Computed values

Si: the Si(001) surface with 1 Cl and 2 Ge added, structure a702a6; PBEsol; ΔE vs. initial structure: -1.21 eV